Calculated properties

Formula, System, Functional, Remark, Result
atomic O adsorbed on Mo(110) precovered with 1.7 acac per nm², "1.75 nm² cell, acac: acetylacetonate", RPBE//rev-vdW-DF2, the same calculation in rev-vdW-DF2 missed its lab check on clean surfaces; the search may have missed a lower arrangement of the layer; the clean surface's cell may differ in width, "E_ads − E_ads(clean surface), positive if weaker -0.08 eV"
"Si-O bond rupture in the Si(C6H5)(OH)2-OSiH3 model cluster by HF2⁻(aq), representing a low-k film or a silane monolayer", "3 further explicit waters, etchant at 1 mol/L, associative path", PBE0-D3(BJ)/SMD//B3LYP-D4, this method missed its lab check, "ΔG of the reactant complex vs. separated reactants (25 °C) 6.3 kJ/mol; activation free energy from the separated reactants to the first transition state (Si–F bond formation) at 25 °C 50.7 kJ/mol; G_rel of the 1st intermediate (adduct, T = 25 °C, referenced to separated reactants) 37.4 kJ/mol; Gibbs free energy of the second intermediate (adduct) relative to the separated reactants at 25 °C 42.9 kJ/mol; ΔG(separated reactants → Si-O cleavage TS3) at 25 °C 48.8 kJ/mol; relative Gibbs energy of the post-reaction complex (25 °C, separated reactants as zero) 2.5 kJ/mol"
Pt(111) (clean surface), "ordered monolayer of the amine C6H7N (R-NH2 → RNH2*, R = phenyl), 4.28 molecules per nm², 2 per cell", BEEF-vdW on rev-vdW-DF2 geometries, not checked against measurements, substrate work function before coating 5.92 eV
amorphous 1:4:1 indium-gallium-zinc oxide, "O atom (bonded to 3 Ga; 3.48 Å from the defect) at interstitial H (charge -1; as a hydroxyl; nearest metals Ga at 2.4 Å, Ga at 2.5 Å, In at 2.5 Å, Ga at 3.3 Å and Ga at 3.5 Å)", r²SCAN, "such values missed their lab check; a learned potential made the glass; the structure isn't a minimum in HSE06; metals trap two of the electrons, and in HSE06 such forms are almost never as stable as charge +1; includes a lasting rearrangement of the glass", oxygen-17 quadrupolar coupling C_Q 6.41 MHz; EFG asymmetry parameter η 0.21